Computed values

hybrid DFT (HSE06) predicts that AgAu3Hg4S4 in P-1 (biaxial ε∥ = -1.5%, (100) plane) has a volume of 25.7 Å^3/atom.

PBEsol+D3(BJ) gives Hg3GeO4 in P1 a volume of 16.4 Å^3/atom.

AM05 gives MgAg2GeTe4 in P1 (remark: doubtful: it includes the strain energy of another functional's geometry) a heat of formation of -0.17 eV atom⁻¹.

GFN1-xTB (tight binding) predicts that InAl3NAs3 in Pmm2 has a volume of 19.8 Å^3/atom.

SevenNet-l3i5 (machine-learned potential) gives CaLa3Au2Si2 in P1 a volume of 27.0 Å^3/atom.

DFT (PBEsol) predicts that Nb4PbGaC2 in P-6m2 has a volume of 15.1 Å^3/atom.

r²SCAN+rVV10 gives ZrSnPtS6 in P3m1 a hole eff. mass (directional harmonic avg.) of 1.393 m₀.

HSE03 gives CuAl2S3I in Cm a calculated band gap of 2.60 eV.

hybrid DFT (HSE06) predicts that V6CrOsRu4 in Immm has a calculated band gap of 0.00 eV.

r²SCAN+SOC gives La4Ga3 in R-3 a density of states within about 0.4 eV of the Fermi energy of 0.935 states/eV per atom.

SCAN predicts that TaNi2Al5 in I4/mmm (at 6 GPa) has a density of states within about 0.2 eV of the Fermi energy of 0.271 states/eV per atom.

PBEsol+DMFT gives Gd2MoO2 in I4/mmm a maximum dynamically screened moment of a d shell in the paramagnetic state of 4.088 μB and a largest instantaneous d-shell moment m_inst of 4.199 μB.

HSEsol predicts that NbMo3Co3 in P-6m2 (-0.75% axial strain in the [11-20] direction) has a calculated band gap of 0.00 eV.

DFT (r2SCAN) gives A15 Nb3Au (+3% (111) biaxial strain, out-of-plane dimension fixed) an avg. NN distance rNN of 2.736 Å, a shortest Nb–X distance (X in the first shell) of 2.660 Å and a longest Nb–X distance (X = first-shell neighbor) of 3.323 Å.

LAK predicts that Re2AlGaSi2 in I-4m2 (remark: doubtful: it includes the strain energy of another functional's geometry) has a configurational energy (P4mm ordering taken as zero) of 3.176 meV/atom.

SevenNet-0 (machine-learned potential) gives D03 Cu3Al (+1.5% (110) biaxial strain, out-of-plane dimension fixed) an energy difference ΔE with respect to the unstrained lattice of 4.601 meV/atom and an average in-plane stress (tensile positive) of 3.847 GPa.